DFT results

formula; case; functional; remark; result
the reaction SiClCH3* → CH3* + SiCl* on Si-terminated NiSi2(111); -; harmonic transition-state theory on rev-vdW-DF2; this method missed its lab check on barriers; "log10 k_fwd (s⁻¹) at 200 °C -1.1; log10 k_fwd (s⁻¹) at 300 °C 1.3; log10 k_fwd (s⁻¹) at 400 °C 2.9; log10 of the reverse rate constant in s⁻¹ at 300 °C, per site at unit coverages -0.2"
reaction Me-amd* + O* → CH3NC(CH3)NCH2* + OH* on Ni(111); Me-amd: N,N'-dimethylacetamidinate; harmonic transition-state theory on rev-vdW-DF2; this method missed its lab check on barriers; "log10 of the forward rate constant in s⁻¹ at 200 °C, per site at unit coverages 1.2; log10 of the forward rate constant in s⁻¹ at 300 °C, per site at unit coverages 3.1; log10 of the forward rate constant in s⁻¹ at 400 °C, per site at unit coverages 4.4; log10 of the reverse rate constant in s⁻¹ at 300 °C, per site at unit coverages 2.7"
surface reaction Al(C₂H₅)(acac)(ads) → Al(C₂H₅)(ads) + acac(ads) on Al/Ni-terminated NiAl(110); acac: acetylacetonate; harmonic transition-state theory on r²SCAN+rVV10//rev-vdW-DF2; the same calculation in rev-vdW-DF2 missed its lab check on barriers; "log10 k_fwd (s⁻¹) at 200 °C 0.3; log10 k_fwd (s⁻¹) at 300 °C 2.6; log10 k_fwd (s⁻¹) at 400 °C 4.1; log10 of the reverse rate constant in s⁻¹ at 300 °C, per site at unit coverages 9.4"
surface decomposition of MoO₂I* to MoOI* + O* on the Si termination of tetragonal-phase MoSi₂(112); -; harmonic transition-state theory on optB88-vdW//rev-vdW-DF2; "the same calculation in rev-vdW-DF2 missed its lab check on barriers; the surface itself rearranges; only an estimate, as no saddle converged"; "log10 k_fwd (s⁻¹) at 200 °C 6.1; log10 k_fwd (s⁻¹) at 300 °C 7.3; log10 k_fwd (s⁻¹) at 400 °C 8.1"
the reaction CHOH* → COH* + H* on Ir(211); -; harmonic transition-state theory on optB88-vdW//rev-vdW-DF2; the same calculation in rev-vdW-DF2 missed its lab check on barriers; "log10 k_fwd (s⁻¹) at 200 °C 9.1; log10 k_fwd (s⁻¹) at 300 °C 9.8; log10 k_fwd (s⁻¹) at 400 °C 10.2; log10 of the reverse rate constant in s⁻¹ at 300 °C, per site at unit coverages 4.5"
Ta(CH₃)₂Cl(a) → Ta(CH₃)Cl(a) + CH₃(a) at the Al-terminated Al₃Ta(110) surface; -; harmonic transition-state theory on r²SCAN+rVV10//rev-vdW-DF2; "the same calculation in rev-vdW-DF2 missed its lab check on barriers; the saddle is mainly another motion than the bond's breaking"; "log10 k_fwd (s⁻¹) at 200 °C 7.0; log10 k_fwd (s⁻¹) at 300 °C 8.2; log10 k_fwd (s⁻¹) at 400 °C 9.0; log10 of the reverse rate constant in s⁻¹ at 300 °C, per site at unit coverages 8.5"
surface reaction Rh(CH₂CHCH₂)₂* → Rh(CH₂CHCH₂)(CH₂CHCH)* + H* on the Si-terminated MnP-type RhSi(011) surface (axes b < a < c); -; harmonic transition-state theory on r²SCAN+rVV10//rev-vdW-DF2; the same calculation in rev-vdW-DF2 missed its lab check on barriers; "log10 k_fwd (s⁻¹) at 200 °C 6.3; log10 k_fwd (s⁻¹) at 300 °C 7.4; log10 k_fwd (s⁻¹) at 400 °C 8.2; log10 of the reverse rate constant in s⁻¹ at 300 °C, per site at unit coverages 5.5"
reaction SiHCH₃* → CH₃* + SiH* on Si-terminated PtSi(011) (axes b < a < c); -; harmonic transition-state theory on optB88-vdW//rev-vdW-DF2; "the same calculation in rev-vdW-DF2 missed its lab check on barriers; a stray imaginary mode, so a lower structure may lie near"; "log10 k_fwd (s⁻¹) at 200 °C 1.4; log10 k_fwd (s⁻¹) at 300 °C 3.4; log10 k_fwd (s⁻¹) at 400 °C 4.8; log10 of the reverse rate constant in s⁻¹ at 300 °C, per site at unit coverages -0.5"
the reaction H2O* + Cl* → HCl* + OH* on W(110); -; harmonic transition-state theory on r²SCAN+rVV10//rev-vdW-DF2; the same calculation in rev-vdW-DF2 missed its lab check on barriers; "log10 of the forward rate constant in s⁻¹ at 200 °C, per site at unit coverages -3.0; log10 of the forward rate constant in s⁻¹ at 300 °C, per site at unit coverages -0.1; log10 of the forward rate constant in s⁻¹ at 400 °C, per site at unit coverages 2.0; log10 of the reverse rate constant in s⁻¹ at 300 °C, per site at unit coverages 8.4"
CHOH* → COH* + H* on Co(0001); -; harmonic transition-state theory on rev-vdW-DF2; "this method missed its lab check on barriers; no saddle was found on the path"; "log10 k_fwd (s⁻¹) at 200 °C 12.0; log10 k_fwd (s⁻¹) at 300 °C 12.4; log10 k_fwd (s⁻¹) at 400 °C 12.6; log10 of the reverse rate constant in s⁻¹ at 300 °C, per site at unit coverages 5.2"
the reaction SiClI3* → SiI3* + Cl* on Si-terminated NbSi2(10-12); -; harmonic transition-state theory on RPBE//rev-vdW-DF2; "the path may rise further; only an estimate, as no saddle converged; the reactant is unbound in this method, so this means little"; "log10 k_fwd (s⁻¹) at 200 °C 11.0; log10 k_fwd (s⁻¹) at 300 °C 11.2; log10 k_fwd (s⁻¹) at 400 °C 11.4"
breakdown of CH₂NCC already adsorbed on Ni/Si-terminated NiSi(111) into CH₂* and CCN*; -; harmonic transition-state theory on RPBE//rev-vdW-DF2; -; "log10 k_fwd (s⁻¹) at 200 °C 5.6; log10 k_fwd (s⁻¹) at 300 °C 7.3; log10 k_fwd (s⁻¹) at 400 °C 8.4; log10 of the reverse rate constant in s⁻¹ at 300 °C, per site at unit coverages -0.5"
reaction H2* → 2 H* on Si-terminated ZrSi2(021) (axes c < a < b); -; harmonic transition-state theory on RPBE//rev-vdW-DF2; -; "log10 k_fwd (s⁻¹) at 200 °C 10.1; log10 k_fwd (s⁻¹) at 300 °C 10.6; log10 k_fwd (s⁻¹) at 400 °C 10.9; log10 of the reverse rate constant in s⁻¹ at 300 °C, per site at unit coverages 2.5; base-10 logarithm of the reactive sticking coefficient at 300 °C -5.3"
reaction SiClCH₃* → CH₃* + SiCl* on Si-terminated IrSi(011) (axes b < a < c); -; harmonic transition-state theory on optB88-vdW//rev-vdW-DF2; the same calculation in rev-vdW-DF2 missed its lab check on barriers; "log10 k_fwd (s⁻¹) at 200 °C 2.6; log10 k_fwd (s⁻¹) at 300 °C 4.4; log10 k_fwd (s⁻¹) at 400 °C 5.7; log10 of the reverse rate constant in s⁻¹ at 300 °C, per site at unit coverages 5.2"
dissociation of adsorbed MoO₂(NH₂)Cl into adsorbed MoO₂(NH₂) and Cl on Mo/N-terminated β-Mo₂N(001); -; harmonic transition-state theory on rev-vdW-DF2; "this method missed its lab check on barriers; the program warned about an electronic state"; "log10 k_fwd (s⁻¹) at 200 °C 8.4; log10 k_fwd (s⁻¹) at 300 °C 9.2; log10 k_fwd (s⁻¹) at 400 °C 9.8; log10 of the reverse rate constant in s⁻¹ at 300 °C, per site at unit coverages 12.3"
breakdown of CHNH already adsorbed on Co/Si-terminated CoSi₂(110) into CH* and NH*; -; harmonic transition-state theory on optB88-vdW//rev-vdW-DF2; the same calculation in rev-vdW-DF2 missed its lab check on barriers; "log10 k_fwd (s⁻¹) at 200 °C 2.6; log10 k_fwd (s⁻¹) at 300 °C 4.4; log10 k_fwd (s⁻¹) at 400 °C 5.6; log10 of the reverse rate constant in s⁻¹ at 300 °C, per site at unit coverages -0.5"
CH₂C(C)C(CH₂)CH₂* → CH₂C(C)C(CH)CH₂* + H* on Ru(101̄5); -; harmonic transition-state theory on r²SCAN+rVV10//rev-vdW-DF2; the same calculation in rev-vdW-DF2 missed its lab check on barriers; "log10 k_fwd (s⁻¹) at 200 °C 5.8; log10 k_fwd (s⁻¹) at 300 °C 7.1; log10 k_fwd (s⁻¹) at 400 °C 8.0; log10 of the reverse rate constant in s⁻¹ at 300 °C, per site at unit coverages 3.5"
CH₃CCHC(CH₃)O* → CH₃CCHCCH₃* + O* on Al/Rh-terminated RhAl(110); -; harmonic transition-state theory on r²SCAN+rVV10//rev-vdW-DF2; the same calculation in rev-vdW-DF2 missed its lab check on barriers; "log10 k_fwd (s⁻¹) at 200 °C 6.9; log10 k_fwd (s⁻¹) at 300 °C 7.9; log10 k_fwd (s⁻¹) at 400 °C 8.6; log10 of the reverse rate constant in s⁻¹ at 300 °C, per site at unit coverages 4.1"
the reaction HN(CH3)2* → N(CH3)2* + H* on Si-terminated C54-TiSi2(111); -; harmonic transition-state theory on optB88-vdW//rev-vdW-DF2; the same calculation in rev-vdW-DF2 missed its lab check on barriers; "log10 k_fwd (s⁻¹) at 200 °C 5.0; log10 k_fwd (s⁻¹) at 300 °C 6.3; log10 k_fwd (s⁻¹) at 400 °C 7.3; log10 of the reverse rate constant in s⁻¹ at 300 °C, per site at unit coverages 4.3; base-10 logarithm of the reactive sticking coefficient at 300 °C -2.3"
NH₃(ads) → NH₂(ads) + H(ads) on Rh(111) at a CH₂CHCH₂ precoverage of 2.0 nm⁻²; 1.01 nm² cell; harmonic transition-state theory on r²SCAN+rVV10//rev-vdW-DF2; "the same calculation in rev-vdW-DF2 missed its lab check on clean surfaces' barriers; the slab's lower magnetic state isn't used"; "log10 k_fwd (s⁻¹) at 200 °C 1.2; log10 k_fwd (s⁻¹) at 300 °C 3.2; log10 k_fwd (s⁻¹) at 400 °C 4.7; log10 of the reverse rate constant in s⁻¹ at 300 °C, per site at unit coverages 2.2; log10 of the reactive uptake coefficient at 300 °C, excluding site blocking by the layer -3.9"
decomposition of surface-bound cyclo[CH(SiCl)CHCHCHCH] to surface cyclopentadienyl and surface SiCl on CoSi(100) terminated by both Co and Si; -; harmonic transition-state theory on optB88-vdW//rev-vdW-DF2; the same calculation in rev-vdW-DF2 missed its lab check on barriers; "log10 k_fwd (s⁻¹) at 200 °C 5.6; log10 k_fwd (s⁻¹) at 300 °C 6.9; log10 k_fwd (s⁻¹) at 400 °C 7.9; log10 of the reverse rate constant in s⁻¹ at 300 °C, per site at unit coverages 8.2"
the reaction TiH(NH)* → Ti(NH)* + H* on N/Ti-terminated TiN(100); -; harmonic transition-state theory on rev-vdW-DF2; this method missed its lab check on barriers; "log10 k_fwd (s⁻¹) at 200 °C -1.9; log10 k_fwd (s⁻¹) at 300 °C 0.8; log10 k_fwd (s⁻¹) at 400 °C 2.7; log10 of the reverse rate constant in s⁻¹ at 300 °C, per site at unit coverages 10.3"
CH₄* → CH₃* + H* on Mo(111); -; harmonic transition-state theory on optB88-vdW//rev-vdW-DF2; the same calculation in rev-vdW-DF2 missed its lab check on barriers; "log10 k_fwd (s⁻¹) at 200 °C 5.6; log10 k_fwd (s⁻¹) at 300 °C 6.6; log10 k_fwd (s⁻¹) at 400 °C 7.4; log10 of the reverse rate constant in s⁻¹ at 300 °C, per site at unit coverages 4.9; base-10 logarithm of the reactive sticking coefficient at 300 °C -4.7"
loss of a C atom from CCC* to give C2* + C* on an Al-terminated θ-CuAl₂(001) slab; -; harmonic transition-state theory on rev-vdW-DF2; "this method missed its lab check on barriers; the surface itself rearranges; a much lower path may exist"; "log10 k_fwd (s⁻¹) at 200 °C -0.6; log10 k_fwd (s⁻¹) at 300 °C 1.8; log10 k_fwd (s⁻¹) at 400 °C 3.5; log10 of the reverse rate constant in s⁻¹ at 300 °C, per site at unit coverages 2.0"